First-principles data

ScGaAl2N4 (space group P-42m, No. 111), +1% biaxial strain in the (001) plane by r2SCAN → a 4.560 angstrom, lattice constant c 4.516 angstrom, volumetric mass density 3.973 g/cm³, mean NN distance 1.943 angstrom, shortest Ga nearest-neighbour distance 1.983 angstrom, d_max from Ga to its first coordination shell 1.983 angstrom